First-principles data

Q: What does SevenNet-0 (machine-learned potential) give for CrBa3N3 (0001) (P63/m) (8.1 Å thin film)?
A: The E_surf is 0.3 J/m².

Q: What does PBEsol give for the (110) surface of RuB (I41md) (7.0 Å film)?
A: The E_surf is 3.1 J/m².

Task: estimate the r²SCAN+SOC result for Au2RhSc3 (110) (P4/mmm) (9.3 Å thin film).
Answer: E_surf 1.3 J/m²

Task: estimate the PBEsol result for Pt2Co (100) (I4/mmm) (6.7 Å thin film).
Answer: E_surf 2.5 J/m²

Q: What does HSE06 give for the (010) surface of Sc3RhGaAl2Sn2 (Amm2) (6.0 Å film) (remark: doubtful: it includes the strain energy of another functional's geometry)?
A: The E_surf is 1.2 J/m².

Q: What does PBEsol give for NiFe3 (010) (Immm) (9.8 Å thin film)?
A: The E_surf is 2.5 J/m².

Task: estimate the r2SCAN result for the (100) surface of TiIn3 (I4/mmm) (6.2 Å film).
Answer: E_surf 1.1 J/m²

Task: estimate the SOGGA result for the (10-11) surface of Ce2SeF4 (R-3m) (3.5 Å film) (remark: doubtful: it includes the strain energy of another functional's geometry).
Answer: E_surf 0.7 J/m²